cubic perovskite SrSiO3, (001) in-plane biaxial strain of -0.5% by rSCAN -> ΔE vs. the undeformed cell 0.687 meV/atom, average in-plane stress (σ_xx + σ_yy)/2 (tensile > 0) -1.879 GPa
Mn2Ga3 in P-3m1, (0001) plane strained biaxially by -3.6%, remaining dimensions unchanged by PET-OMat-S (machine-learned potential) -> ΔE vs. the undeformed cell 30.67 meV/atom, average in-plane stress (σ_xx + σ_yy)/2 (tensile > 0) -9.394 GPa
InCuTiCl6 in P312, +1.5% biaxial strain in the (0001) plane, other dimensions held by PET-OMAD-S (machine-learned potential) -> ΔE vs. the undeformed cell 2.261 meV/atom, average in-plane stress (σ_xx + σ_yy)/2 (tensile > 0) 0.926 GPa
Ba4Mg4AlGa3 in I4mm, +0.75% uniaxial strain along [110] by r²SCAN -> ΔE vs. the undeformed cell 0.279 meV/atom, uniaxial stress σ (positive in tension) 0.436 GPa